Simulation summary

formula; system; functional; remark; shortest C–Be separation, defect charge +1 [Å]; magnitude of the C displacement from its lattice site for defect charge +1 [Å]; shortest C–Be separation, defect charge -1 [Å]; magnitude of the C displacement from its lattice site for defect charge -1 [Å]; shortest C–Be separation, defect charge -2 [Å]; magnitude of the C displacement from its lattice site for defect charge -2 [Å]
wurtzite BeO; C_O; DFT (r2SCAN); this charge state isn't settled; 1.89; 0.02; 1.67; 0.11; 1.64; 0.12